DFT results

Compound & Symmetry & Method & Remark & ΔH_mix relative to AuSn (P63/mmc) and NiSn (P63/mmc) [meV atom⁻¹] \\
\hline
rhombohedral Sn6Au5Ni & R-3 & r²SCAN & doubtful & 11.64 \\